Simulation summary

crystal & symmetry & system & theory & remark & result & measured \\
\hline
Al$_2$PAs & R3m, No. 160 & - & PBE+D4 & - & reciprocal of the direction-averaged inverse hole effective mass 0.285 mₑ; Voigt–Reuss–Hill shear modulus 44.97 GPa; Young's modulus E in the Hill approximation 113.6 GPa; elastic constant C$_{11}$ 148.8 GPa; elastic constant C$_{12}$ 50.18 GPa & - \\
NaLaIrO$_4$ & I4mm, No. 107 & - & SevenNet-l3i5 (machine-learned potential) & - & heat of formation -1.83 eV per atom & - \\
W3CrB8 & P3m1 & - & LDA & - & electronic density of states near the Fermi level (within about 0.4 eV) 0.335 states/eV per atom & - \\
In$_2$NAs & R3m, No. 160 & -1% biaxial strain parallel to (0001) & PBE & - & wavenumber of the lowest-lying optical phonon at the Brillouin zone centre (negative if imaginary) 52.83 cm⁻¹ & - \\
rock-salt ScC & Fm-3m & - & LDA & - & cell volume per atom 12.1 Å3/atom & - \\
antifluorite magnesium stannide & - & - & r2SCAN & - & density 3.602 g/cm^3; mean NN distance 2.926 Å; unit-cell edge length a 6.757 Å; Sn-site bond length averaged over the 8 nearest neighbours 2.926 Å & density = 3.53 g/cm³ (antifluorite), a = 6.761 Å (cubic, powder, mechanically alloyed) \\
MgZn$_3$O$_4$ & Pc, No. 7 & - & rigid-ion Morse (force field) & - & E − E(Cc ordering) -0.278 meV per atom & - \\
Re$_2$S$_3$Te & Imm2, No. 44 & - & LDA & - & electronic density of states near the Fermi level (within about 0.4 eV) 0.480 states/eV per atom & - \\
Zn3SSe2 & I-4m2 & -2% uniaxial strain along [001] & PBEsol & - & theoretical energy gap 1.45 eV & - \\
shandite-type Ni$_3$Tl$_2$S$_2$ & - & - & PBEsol & - & cell volume per atom 16.6 Å3/atom & - \\
Pt$_2$Al$_3$ & P$\bar{3}$m1, No. 164 & - & PBE & - & unit-cell edge length a 4.241 Å; cell parameter along the c axis 5.228 Å; density 9.604 g/cm^3; mean NN distance 2.528 Å; shortest center-to-vertex distance in the Pt coordination polyhedron 2.510 Å; first-shell Pt bond distance (max.) 3.006 Å & a = 4.209 Å (hexagonal); Pt2Al3 (phase not stated): density = 9.862 g/cm³ (phase stable below 1794 K, X-ray) \\
MnFeAs & P$\bar{6}$2m, No. 189 & - & PBE & doubtful & electronic density of states near the Fermi level (within about 0.2 eV) 0.447 states/eV per atom; spin polarization around the Fermi energy -19.90 % & - \\